First-principles data

compound	symmetry	system	method	remark	d_max from N to its first coordination shell [Å]
ordered Ga0.5Al0.5N	No. 31	-	PBEsol	-	1.955
SnGe3Si2N8	Pm	-0.75% uniaxial strain along [100]	PBE	doubtful: the result may have an error that comes from the set-up or the analysis	2.011